Simulation summary

Q: What does r2SCAN+rVV10 give for the rhombohedral MgCN2(01-12)/tetragonal FeF2(110) interface?
A: The separation work is 0.86 J/m², the shortest nearest-neighbor distance across the interface is 1.91 Å and the interface dipole Δ is -1.02 eV.

Q: What does r²SCAN give for a W3Al gate on a-Al2O3 (remark: a learned potential made the glass; this method failed a lab check: effective work function on HfO₂)?
A: The EWF is 3.822 eV.

Task: estimate the r2SCAN+rVV10 result for Ia-3 Mg3P2(100) on R-3m KNdS2(10-14).
Answer: separation work 0.59 J/m², shortest nearest-neighbor distance across the interface 2.31 Å and interface dipole Δ -0.06 eV

Q: What does r2SCAN+rVV10 give for the body-centered tetragonal In(001)/tetragonal BaNb4O6(001) interface?
A: The separation work is 0.83 J/m², the shortest nearest-neighbor distance across the interface is 2.74 Å and the contact potential across the interface is 0.93 eV.